Simulation summary

KAlS2 (space group I-4m2) by MACE-MPA-0 (machine-learned potential) -> B0 40 GPa
ZnScGaSeS2Te (space group P1) by DFT-PBEsol -> one-third of the trace of the high-frequency dielectric tensor 7.434, orientationally averaged refractive index in the long-wavelength limit 2.727
BaCuAl2 (space group R-3m) by DFT (r2SCAN) -> heat of formation -0.25 eV atom⁻¹
CaPdGa2Si (space group Imm2) by DFT-PBEsol -> mean density of states in a window of roughly ±0.2 eV centred on EF 0.311 states/eV per atom, Hill shear modulus 37.62 GPa, Young's modulus (Voigt–Reuss–Hill average) 98.93 GPa, unscreened plasma energy averaged over polarisation directions 4.962 eV, ⟨ρλ⟩ (orientational average) 15.79 10⁻¹⁶ Ω m², Poisson's ratio (Voigt–Reuss–Hill average) 0.315
Mg2Hg2SSe3 (space group P3m1) by DFT (r2SCAN) -> lowest q = 0 optical phonon frequency ν_opt (minus sign if imaginary) 21.00 cm^-1
Sc2InN3 (space group Immm) by PET-OMat-S (machine-learned potential) -> lowest q = 0 optical phonon frequency ν_opt (minus sign if imaginary) 137.4 cm^-1, Tr(κL)/3 at 300 K 11.38 W m⁻¹ K⁻¹, lattice thermal conductivity (κxx + κyy + κzz)/3 at 300 K with one isotope per element 11.39 W m⁻¹ K⁻¹
MgCuIn (space group I4mm) by rMS-RPBEl -> average volume per atom 18.3 Å^3/atom
PtAu3 (space group Pm-3m), using the PtPd3 cell parameters by hybrid DFT (HSE06) -> calculated bandgap 0.00 eV
AlBP2 (space group Pmn21) by hybrid DFT (HSE06) -> calculated bandgap 1.26 eV
In4PSb3 (space group P-4m2) by hybrid DFT (HSE06) -> calculated bandgap 0.35 eV
nickel orthosilicate (Ni2SiO4) (space group Fd-3m) by DFT (r2SCAN) -> lowest q = 0 optical phonon frequency ν_opt (minus sign if imaginary) 168.4 cm^-1
KTlCu4Nb2S8 (space group Pm) by DFT-PBEsol (remark: doubtful) -> directionally averaged hole effective mass (harmonic mean) 1.103 m_e
Al8P7As (space group P3m1) by optB86b-vdW (remark: doubtful: it includes the strain energy of another functional's geometry) -> heat of formation -0.63 eV atom⁻¹
Cs2TlCl3 (space group Immm) by r2SCAN+SOC -> heat of formation -1.85 eV atom⁻¹
T′-La2CuO4 (space group I4/mmm), -0.75% biaxial strain in the (100) plane by hybrid DFT (HSE06) -> mean density of states in a window of roughly ±0.2 eV centred on EF 0.085 states/eV per atom, strain-induced change in total energy 1.082 meV/atom, half-trace of the in-plane stress tensor (compression negative) -1.605 GPa
Hg2Br3I (space group Cm), at 1 GPa by HSE06+D3 -> average volume per atom 33.2 Å^3/atom
TaZr4TiN6 (space group P4mm) by DFT (r2SCAN) -> average volume per atom 11.4 Å^3/atom
BAl2PAs2 (space group I-4m2) by DFT (LDA) -> lowest q = 0 optical phonon frequency ν_opt (minus sign if imaginary) 104.6 cm^-1
GeSi4C5 (space group I-4) by DFT-PBEsol (remark: doubtful) -> effective mass of electrons 0.29 m_e
Ta2HfW5 (space group Pmm2) by DFT (r2SCAN) -> mean density of states in a window of roughly ±0.2 eV centred on EF 0.864 states/eV per atom
CoNi3Si8 (space group Cmmm) by SOGGA -> average volume per atom 12.7 Å^3/atom
Pb3SnS4 (space group R-3m) by GW (G₀W₀@r2SCAN) -> calculated minimum direct energy gap 0.547 eV
scheelite-type barium tungstate, (001) plane strained biaxially by -3% by GW (G₀W₀@HSE06) -> calculated minimum direct energy gap 7.546 eV
FeAuF6 (space group R-3) by LDA+U -> net spin moment 0.38 Bohr magnetons per atom
CsKScBiTe4 (space group P2/m) by DFT (r2SCAN) -> directionally averaged hole effective mass (harmonic mean) 0.787 m_e, highest Gamma-point phonon wavenumber of the calculated cell 203.7 cm^-1, mixing energy relative to K2ScBiTe4 and Cs2ScBiTe4 in the P2/m structure 2.944 meV/atom
zinc aluminate (ZnAl2O4) (space group Cmcm) by DFT-PBEsol -> transverse acoustic velocity vT in polycrystalline form 3.786 km/s, Debye temperature ΘD from the average sound velocity 616.7 K
SrLaAu2P2 (space group P-3m1) by PET-MAD-S 1.6 (machine-learned potential) -> average volume per atom 22.9 Å^3/atom
WPt (space group Pmma) by mBEEF -> average volume per atom 14.7 Å^3/atom
Cd3BiClI2 (space group Pm) by hybrid DFT (HSE06) -> avg. NN distance at the Bi site (4 neighbors) 2.805 Å
Ga4BiSb3 (space group I4mm) by r2SCAN+D3(BJ) (remark: doubtful: it relaxed to a cell whose proportions differ from the given one's by over 8%) -> calculated bandgap 0.00 eV
KNaPbHgCl6 (space group R3) by DFT-PBEsol -> heat of formation -1.31 eV atom⁻¹
Hg3ZnTe4 (space group Pm) by DFT (LDA) -> average volume per atom 32.3 Å^3/atom